Within r2SCAN, NbW4 (space group C2/m, monoclinic) is found to have a partial DOS of Nb 4d states at EF per eV and Nb atom of 0.32 and a partial DOS of W 5d states at EF per eV and W atom of 0.28. Rb4NpSe5 (space group I4, tetragonal) was studied in r2SCAN+rVV10, where its partial DOS of Np 6d states at EF per eV and Np atom equals 0.063, its partial DOS of Np 5f states at EF per eV and Np atom equals 0.50 and its partial DOS of Se 4p states at EF per eV and Se atom equals 0.98. Within r2SCAN, Ta2NiPd6 (space group Fmmm, orthorhombic) is found to have a partial DOS of Ta 5d states at EF per eV and Ta atom of 1.45, a partial DOS of Ni 3d states at EF per eV and Ni atom of 0.58 and a partial DOS of Pd 4d states at EF per eV and Pd atom of 0.34. Within r2SCAN, Nb3Mo7 (space group C2/m, monoclinic) is found to have a partial DOS of Nb 4d states at EF per eV and Nb atom of 0.32 and a partial DOS of Mo 4d states at EF per eV and Mo atom of 0.42. Ca2Pd5Zn2Sb (space group P4/mbm, tetragonal) was studied in r2SCAN, where its partial DOS of Ca 3d states at EF per eV and Ca atom equals 0.17, its partial DOS of Pd 4d states at EF per eV and Pd atom equals 0.10, its partial DOS of Zn 3d states at EF per eV and Zn atom equals 0.008, its partial DOS of Sb 5s states at EF per eV and Sb atom equals 0.076 and its partial DOS of Sb 5p states at EF per eV and Sb atom equals 0.27. Th2CoC (space group Cmcm, orthorhombic) was studied in r2SCAN, where its partial DOS of Th 6d states at EF per eV and Th atom equals 0.49, its partial DOS of Th 5f states at EF per eV and Th atom equals 0.14, its partial DOS of Co 3d states at EF per eV and Co atom equals 0.66 and its partial DOS of C 2p states at EF per eV and C atom equals 0.12. Ti4Nb2Sn3C3 (space group C2/c, monoclinic) was studied in r2SCAN, where its partial DOS of Ti 3d states at EF per eV and Ti atom equals 0.81, its partial DOS of Nb 4d states at EF per eV and Nb atom equals 0.77, its partial DOS of Sn 5s states at EF per eV and Sn atom equals 0.029, its partial DOS of Sn 5p states at EF per eV and Sn atom equals 0.20 and its partial DOS of C 2p states at EF per eV and C atom equals 0.064. Within r2SCAN, SrAm3V4O16 (space group P-4m2) is found to have a partial DOS of Sr 4d states at EF per eV and Sr atom of 0.003, a partial DOS of Am 6d states at EF per eV and Am atom of 0.033, a partial DOS of Am 5f states at EF per eV and Am atom of 2.63, a partial DOS of V 3d states at EF per eV and V atom of 0.023 and a partial DOS of O 2p states at EF per eV and O atom of 0.076. Within r2SCAN, Ta2AuZn (space group P4mm, tetragonal) is found to have a partial DOS of Ta 5d states at EF per eV and Ta atom of 0.81, a partial DOS of Au 5d states at EF per eV and Au atom of 0.11 and a partial DOS of Zn 3d states at EF per eV and Zn atom of 0.013. Within r2SCAN, Ag3TeS (space group P-1) is found to have a partial DOS of Ag 4d states at EF per eV and Ag atom of 0.088, a partial DOS of Te 5s states at EF per eV and Te atom of 0.008, a partial DOS of Te 5p states at EF per eV and Te atom of 0.59 and a partial DOS of S 3p states at EF per eV and S atom of 0.31. Within r2SCAN, BaYTl2 (space group P4/mmm, tetragonal) is found to have a partial DOS of Ba 5d states at EF per eV and Ba atom of 0.46, a partial DOS of Y 4d states at EF per eV and Y atom of 0.91, a partial DOS of Tl 6s states at EF per eV and Tl atom of 0.050 and a partial DOS of Tl 6p states at EF per eV and Tl atom of 0.44. Sc3Ru4Ga (space group P4/mmm) was studied in r2SCAN, where its partial DOS of Sc 3d states at EF per eV and Sc atom equals 0.34, its partial DOS of Ru 4d states at EF per eV and Ru atom equals 1.24, its partial DOS of Ga 4s states at EF per eV and Ga atom equals 0.038 and its partial DOS of Ga 4p states at EF per eV and Ga atom equals 0.15. Nb4NiInC2 (space group P-6m2, hexagonal) was studied in r2SCAN, where its partial DOS of Nb 4d states at EF per eV and Nb atom equals 0.67, its partial DOS of Ni 3d states at EF per eV and Ni atom equals 0.59, its partial DOS of In 5s states at EF per eV and In atom equals 0.003, its partial DOS of In 5p states at EF per eV and In atom equals 0.075 and its partial DOS of C 2p states at EF per eV and C atom equals 0.079. HfZrCu6 (space group R-3) was studied in r2SCAN, where its partial DOS of Hf 5d states at EF per eV and Hf atom equals 1.34, its partial DOS of Zr 4d states at EF per eV and Zr atom equals 1.55 and its partial DOS of Cu 3d states at EF per eV and Cu atom equals 0.16. Ba2AcRhO6 (space group C2/m, monoclinic) was studied in r2SCAN, where its partial DOS of Ba 5d states at EF per eV and Ba atom equals 0.057, its partial DOS of Rh 4d states at EF per eV and Rh atom equals 1.62, its partial DOS of Ac 6d states at EF per eV and Ac atom equals 0.088, its partial DOS of Ac 5f states at EF per eV and Ac atom equals 0.045 and its partial DOS of O 2p states at EF per eV and O atom equals 0.20. Within r2SCAN, Mg4GaSi3 (space group Pmm2) is found to have a partial DOS of Ga 4s states at EF per eV and Ga atom of 0.088, a partial DOS of Ga 4p states at EF per eV and Ga atom of 0.32 and a partial DOS of Si 3p states at EF per eV and Si atom of 0.33. Mo2Cr3B4 (space group P21/c, monoclinic) was studied in r2SCAN, where its partial DOS of Mo 4d states at EF per eV and Mo atom equals 0.71, its partial DOS of Cr 3d states at EF per eV and Cr atom equals 1.13 and its partial DOS of B 2p states at EF per eV and B atom equals 0.071. Within r2SCAN, Mg2IrSn2 (space group C2/m, monoclinic) is found to have a partial DOS of Ir 5d states at EF per eV and Ir atom of 0.41, a partial DOS of Sn 5s states at EF per eV and Sn atom of 0.041 and a partial DOS of Sn 5p states at EF per eV and Sn atom of 0.47. Within r2SCAN, Rh4Al (space group I4/m, tetragonal) is found to have a partial DOS of Rh 4d states at EF per eV and Rh atom of 1.26 and a partial DOS of Al 3p states at EF per eV and Al atom of 0.13. Within r2SCAN, YSc2Ni (space group Immm, orthorhombic) is found to have a partial DOS of Y 4d states at EF per eV and Y atom of 0.91, a partial DOS of Sc 3d states at EF per eV and Sc atom of 1.14 and a partial DOS of Ni 3d states at EF per eV and Ni atom of 0.41. Within r2SCAN, Sc4V2Ge3C3 (space group C2/c, monoclinic) is found to have a partial DOS of Sc 3d states at EF per eV and Sc atom of 0.46, a partial DOS of V 3d states at EF per eV and V atom of 1.24, a partial DOS of Ge 4s states at EF per eV and Ge atom of 0.013, a partial DOS of Ge 4p states at EF per eV and Ge atom of 0.16 and a partial DOS of C 2p states at EF per eV and C atom of 0.093. Fe2Rh3Ir3 (space group Pmmm, orthorhombic) was studied in r2SCAN, where its partial DOS of Fe 3d states at EF per eV and Fe atom equals 0.56, its partial DOS of Rh 4d states at EF per eV and Rh atom equals 0.80 and its partial DOS of Ir 5d states at EF per eV and Ir atom equals 0.82. Ni12Ga3Ge (space group P4/mmm, tetragonal) was studied in r2SCAN, where its partial DOS of Ni 3d states at EF per eV and Ni atom equals 0.63, its partial DOS of Ga 4s states at EF per eV and Ga atom equals 0.12, its partial DOS of Ga 4p states at EF per eV and Ga atom equals 0.15, its partial DOS of Ge 4s states at EF per eV and Ge atom equals 0.047 and its partial DOS of Ge 4p states at EF per eV and Ge atom equals 0.18. NbNi6In (space group P4/mmm, tetragonal) was studied in r2SCAN, where its partial DOS of Nb 4d states at EF per eV and Nb atom equals 0.13, its partial DOS of Ni 3d states at EF per eV and Ni atom equals 0.11, its partial DOS of In 5s states at EF per eV and In atom equals 0.019 and its partial DOS of In 5p states at EF per eV and In atom equals 0.20.